Computed values

* Cu2GeSSe2 (space group Cmc21): vdW-DF (remark: doubtful: it includes the strain energy of another functional's geometry) heat of formation -0.19 eV/atom
* Ga4In4P5As3 (space group Pmm2): WC (remark: doubtful: it includes the strain energy of another functional's geometry) heat of formation -0.26 eV/atom
* cubic Re$_3$Si (space group Pm$\bar{3}$n): WC heat of formation 0.24 eV/atom [measured: Re3Si (phase not stated): formation enthalpy = -51.7 kJ/mol, or -0.134 eV/atom (298 K)]
* tetragonal LuAgS$_2$ (space group I4$_1$md): r²SCAN heat of formation -1.52 eV/atom
* trigonal Mg$_6$SSe$_4$Te (space group P3m1): GGA-PBEsol heat of formation -1.17 eV/atom
* rhombohedral HfAl$_3$C$_3$Si (space group R3m): HSE06 heat of formation -0.05 eV/atom
* tetragonal Ba$_6$Bi$_3$N$_2$ (space group I4/mmm): MACE-MPA-0 (machine-learned potential) heat of formation -0.63 eV/atom
* RuPtAl2 (space group Fmm2): mBEEF (remark: doubtful: it includes the strain energy of another functional's geometry) heat of formation -1.11 eV/atom
* orthorhombic MgGeSbAs (space group Ama2), C2 atomic arrangement with 58% mixed pairs: OFR2 (remark: doubtful: it includes the strain energy of another functional's geometry) heat of formation -0.11 eV/atom
* monoclinic Pt$_2$Cu$_3$Au$_3$ (space group P2/m), P2/m atomic arrangement with 53% mixed pairs: LDA (remark: doubtful: it includes the strain energy of another functional's geometry) heat of formation 0.02 eV/atom
* monoclinic LaAg$_2$BiS$_4$ (space group P2/m): r²SCAN heat of formation -0.93 eV/atom
* BeHg4Se3S2 (space group Imm2): r²SCAN heat of formation -0.32 eV/atom
* monoclinic Nb$_8$CuNi$_3$ (space group C2/m): HSE06 heat of formation -0.04 eV/atom
* tetragonal ordered Hf$_{0.5}$Ti$_{0.5}$MnCu$_4$Ga$_2$ (space group I4/mmm): PET-OMat-S (machine-learned potential) heat of formation -0.14 eV/atom
* monoclinic RhCuF$_6$ (space group C2/m), C2/m atomic arrangement with 33% mixed pairs: r²SCAN (remark: doubtful: it includes the strain energy of another functional's geometry) heat of formation -1.69 eV/atom
* LuAuTe2 (space group R-3m): r²SCAN+SOC heat of formation -0.71 eV/atom
* Ba2SnBi5 (space group I4mm): r²SCAN heat of formation -0.52 eV/atom
* monoclinic ordered Tl$_2$CTe$_{2.5}$Se$_{0.5}$ (space group C2): GGA-PBEsol heat of formation 0.31 eV/atom
* antiperovskite Cu$_4$N (space group Pm$\bar{3}$m): revTPSS heat of formation 0.36 eV/atom
* tetragonal ordered Hf$_{0.5}$Zr$_{0.5}$In$_{0.5}$Al$_{0.5}$ (space group P4mm): HSE06 heat of formation -0.40 eV/atom
* orthorhombic LaCoH$_5$ (space group Immm): r²SCAN heat of formation -0.47 eV/atom
* Pt3S2Se2Te2 (space group P3m1): LAK (remark: doubtful: it includes the strain energy of another functional's geometry) heat of formation -0.35 eV/atom
* CsKOsO4 (space group I-4): LDA (remark: doubtful: it includes the strain energy of another functional's geometry) heat of formation -1.57 eV/atom
* Ti2CrIr2NiIn2 (space group P-4m2): LDA heat of formation -0.36 eV/atom